HSE06 on r2SCAN+rVV10 geometries gives zinc-blende-type Al₀.₆₇Sc₀.₃₃N alloyed with In at a cation fraction of 8.33% (zero stress, one Al₂₈Sc₁₆In₄N₄₈ special quasirandom structure (SQS)) (remark: not checked against measurements) a valence band offset relative to the wurtzite phase (anion-aligned) of -0.16 eV and a conduction band edge position relative to the wurtzite conduction band edge, aligned at the anions of -0.47 eV.
HSE06-D3(BJ)//r2SCAN+rVV10 predicts that the reaction O-SiMe3* + O3 → O-SiMe2(OOOMe)* (oxidant's insertion; following O-H* + SiMe3(NMe2) → O-SiMe3* + HNMe2; the grafted Si is bonded to one O of the surface) on silanol-terminated SiO₂(101) in the α-cristobalite structure, αOH = 4.9 OH/nm² (single silanols only) (cell cross-section 1.63 nm² parallel to the surface) (remark: not checked against measurements) has a ΔE_ads before reaction (negative if bound) of -0.25 eV, a reaction energy ΔE, separated reactants → product of -3.08 eV and an E(product, best site found) − E(separated reactants) of -3.17 eV.
a mean-field microkinetic model on rev-vdW-DF2 (worse than guessing on published processes) predicts that TiSi₂ deposition by thermal ALD on (111)-oriented, silicon-terminated C54 TiSi₂ exposed to TiI₄ and then SiH₃N(CH₃)₂ in each cycle (doses: 10 Pa for 2 s then 100 Pa for 10 s, with 5 s purges) (remark: this model missed its lab check; some by-products' volatility is assumed; saturation is unsure, as dense layers rebuild the surface; no growth of TiSi2, with solid C favoured; that may be false, as this functional puts deposition too far uphill) has a net Si growth per cycle at 300 °C of 0.079 atoms/nm² and a net Ti growth per cycle at 300 °C of 0.040 atoms/nm².
LAK predicts that BaCuP (P63/mmc) (r2SCAN structure) has a resistivity–mean free path product for transport along a, constant-λ approximation of 123 ×10⁻¹⁶ Ω m², a ρλ along the c axis at constant λ of 236 ×10⁻¹⁶ Ω m² and a ρλ product (constant mean free path, from the direction-averaged conductivity) of 147 ×10⁻¹⁶ Ω m².
ωB97M-V//PBE0-D3(BJ) predicts that the gas-phase reaction Bi(tBu)3 → BiH(tBu)2 + Me2C=CH2 (remark: not checked against measurements) has an enthalpy change of the reaction at 298 K of 71.7 kJ/mol, a Gibbs free energy of reaction at 298 K and 1 bar of 12 kJ/mol, a Gibbs free energy of reaction at 500 K and 1 bar of -29 kJ/mol and a Gibbs free energy of reaction at 700 K and 1 bar of -69 kJ/mol.
optB88-vdW//rev-vdW-DF2 gives adsorbed HCHO on Ir(111) (remark: the same calculation in rev-vdW-DF2 missed its lab check on binding energies; some starts fell apart, so it may be short-lived) a harmonic Gibbs free energy of adsorption at 10 Pa and 200 °C of 0.31 eV, a harmonic Gibbs free energy of adsorption at 10 Pa and 300 °C of 0.57 eV and a harmonic Gibbs free energy of adsorption at 10 Pa and 400 °C of 0.84 eV.
r2SCAN meta-GGA predicts that the carbon vacancy in 4H-carborundum (P6₃mc) (energetically preferred configuration in each charge state) (remark: not checked against measurements) has a transition level ε(+/0) measured from the VBM of 1.47 eV, a pressure coefficient of ε(+1/0) − EV of -5 meV/GPa and a d[EC − ε(+1/0)]/dP of 8 meV/GPa.
PBE0-D3(BJ) predicts that the gas-phase reaction B(OMe)3 → B(OMe)2 + OMe (remark: not checked against measurements) has a bond dissociation enthalpy at 298 K of 534.5 kJ/mol and a ΔS_rxn at 298 K and 1 bar of 184 J/(mol K).
CCSD(T)//ωB97X-D3(BJ) gives dissociative electron attachment to gas-phase RhCl(CO)₂ yielding Cl⁻ and Rh(CO)₂ (remark: not checked against measurements) a reaction threshold energy from thermochemistry at 0 K of 0.22 eV.
CCSD(T)//ωB97X-D3(BJ) predicts that dissociative electron attachment to gas-phase TiI yielding I⁻ and Ti (remark: not checked against measurements; a ground state's spin is unsure) has a reaction threshold energy from thermochemistry at 0 K of -0.18 eV.
r2SCAN+rVV10 gives one adsorbed Mn atom on the bare (101̄0) surface of AlN a shortest distance to an N atom at the most stable adsorption site of 2.04 Å, a zad − z_top(clean) at the lowest-energy site of 1.78 Å, a QTAIM (Bader) charge at the minimum-energy site of 0.18 e and an adatom spin moment magnitude (Hirshfeld) at the preferred adsorption site of 4.98 Bohr magnetons.
r2SCAN with a full core hole gives an O atom (neighbours Ga at 1.86 Å (which has 4 O), In at 2.15 Å (6 O), In at 2.35 Å (6 O), In at 2.45 Å (6 O)) in amorphous InGaZnO₄ cooled from the melt at 270 K/ps (pristine, quenched model 1, 1 eV broadening, energies calibrated against the measured ZnO peak) (remark: not checked against measurements; a learned potential made the glass) an O K-edge XANES peak height (absolute cross section, peak 1 of 5) of 1.29 Mb, an O K-edge XAS intensity at the top of peak 2 of 5 (as a cross section) of 0.76 Mb, an absolute height of the 3rd of 5 oxygen K-edge absorption peaks of 0.65 Mb, a maximum cross-section of the 4th of 5 peaks in the O K-edge absorption spectrum of 0.45 Mb and a maximum cross-section of the 5th of 5 peaks in the O K-edge absorption spectrum of 0.45 Mb.
B2GP-PLYP-D3(BJ)//ωB97X-D3(BJ) gives gaseous Sr(O2CH) (name: (formato)strontium) (remark: not checked against measurements) an ionisation energy (vertical) of 5.27 eV, an adiabatic ionization energy (AIE) of 5.15 eV, an EA_vert of 0.73 eV, an EA_ad of 0.78 eV and a first VDE of the corresponding monoanion of 0.84 eV.
PBE0-D3(BJ)//ωB97X-D3(BJ) predicts that the gas-phase ion-pair formation e⁻ + InMe2(hfac) → InMe(hfac)⁺ + CH3⁻ + e⁻ (hfac: hexafluoroacetylacetonato) (remark: not checked against measurements) has a reaction threshold energy from thermochemistry at 0 K of 9.47 eV.
rev-vdW-DF2//r2SCAN+rVV10 predicts that (benzene)(1,3-cyclohexadiene)ruthenium adsorbed on amorphous Al2O3 with 7.2 OH per nm² (molecular adsorption, coverage 0.90 nm⁻²) (remark: not checked against measurements; one small patch, and a learned potential made the glass; the surface is metastable, as it has a lower form) has an adsorption energy (negative if bound) of -0.84 eV.
CCSD(T)//ωB97X-D3(BJ) predicts that gaseous Sb(SiH3) (name: (silyl)antimony) (remark: not checked against measurements) has an ionisation energy (vertical) of 8.38 eV, an adiabatic ionization energy (AIE) of 8.25 eV, an EA_vert of 1.55 eV, an EA_ad of 1.63 eV and a first VDE of the corresponding monoanion of 1.72 eV.